According to harmonic transition-state theory on rev-vdW-DF2, the reaction SiH3CH3* → SiH2CH3* + H* on Si-terminated NbSi2(10-12) precovered with 3.9 N(CH3)2 per nm² (1.53 nm² cell) (remark: this method missed its lab check on clean surfaces' barriers; an adsorbed state may be short-lived; the layer rearranges into a higher form than its reference, and a lower one may exist) has a decadic logarithm of the forward rate coefficient in s⁻¹ at 200 °C of 9.1, a decadic logarithm of the forward rate coefficient in s⁻¹ at 300 °C of 9.4 and a decadic logarithm of the forward rate coefficient in s⁻¹ at 400 °C of 9.6.

At the r2SCAN on HSE06 geometries level, a Pb atom occupying a Hf lattice site in monoclinic HfO2 (charge -1, spin 1/2, about C1 symmetry, nucleus: O with 3 Hf at 2.08 to 2.21 Å and 1 Pb at 2.40 Å, 2.4 Å from the atom with the most spin) (remark: this charge is never the stable one; in a test radical the isotropic part was over 25% off the all-electron value) shows an isotropic ¹⁷O hyperfine constant A_iso of -42.6 MHz and a ¹⁷O anisotropic HFCC A_aniso (A∥ = A_iso + 2A_aniso) of -8.52 MHz.